Simulation summary

compound  space group  case  method  result  experimental value
Er6BeS5  #12  -  DFT-r2SCAN  cell volume per atom 20.6 Å³/atom  -
AgAlTe2  I-42d  -  at 0 K, r2SCAN+rVV10  max. clamped EO coefficient rij 4.28 pm/V; max. n³r^S 89.6 pm/V; clamped (n³r/ε)_max with ε along the field 9.52 pm/V  -
Ag2HgSnTeS3  P1  -  DFT-HSE06  calculated bandgap energy 0.94 eV  -
AgScS2  R3m  -  strained cells' levels (r2SCAN, without spin-orbit coupling)  electron deformation potential 2.2 eV  -
LaIr2Ge2  #129  (112) face  DFT-r2SCAN  work function Φ 3.92 eV  -
Co2Sn3Te3  #148  -  DFT-r2SCAN  G 56 GPa; E 136 GPa  -
lithiowodginite (LiTa3O8)  -  -  DD-r2SCANH with spin-orbit coupling  calculated bandgap energy 5.69 eV  -
Hf2NbAl  #63  -  OFR2  ΔEf -0.23 eV per atom  -
LaP7  #14  -  DFT-HSE06  magnetic moment 0.00 Bohr magnetons per atom  -
Sr2V3O8  C2/m  -  r2SCAN+U  theoretical density 4.46 g cm⁻³; signed distance to the hull of all other phases (positive above) 71 meV/atom  -
MgO  -  (100) face  DFT-r2SCAN  ionization potential (IP) 5.44 eV  ionisation energy = 6.7 eV (rock-salt, (100) face)
InB3O6  #5  -  G₀W₀@r2SCAN (with r2SCAN's spin-orbit coupling added)  calculated lowest direct G₀W₀ quasiparticle gap including SOC 7.11 eV; calculated direct QP gap minus fundamental QP gap (G_0W_0, SOC included) 0.38 eV  -